isolated Ru adatom on Cu(111) whose top layer contains Mg at a fraction of 1/4
functional: RPBE
remark: the same calculation in r2SCAN+rVV10 missed its lab check on metal adatoms; functionals disagree on its spin; the added element's arrangement is assumed
ΔE_ads from the free atom (negative = exothermic): -3.581 eV

W adatom on W(100)
functional: RPBE
remark: the same calculation in r2SCAN+rVV10 missed its lab check on metal adatoms; probably depends on the cell's size
ΔE_ads from the free atom (negative = exothermic): -7.257 eV

single Ru atom adsorbed on a pseudomorphic Ag bilayer on Mo(110)
functional: PBEsol
remark: the same calculation in r2SCAN+rVV10 missed its lab check on metal adatoms; the added element's arrangement is assumed
ΔE_ads from the free atom (negative = exothermic): -3.511 eV

a single Ir adatom on Ru(0001) under 1.5% of biaxial compression
functional: r2SCAN+rVV10
remark: this method missed its lab check on metal adatoms
ΔE_ads from the free atom (negative = exothermic): -5.981 eV